{"formula": "tetragonal perovskite strontium tin oxide", "xc": "DFT-r2SCAN", "remark": "doubtful: it includes the strain energy of another functional's geometry", "ΔE relative to Pm-3m [meV atom⁻¹]": -27.20}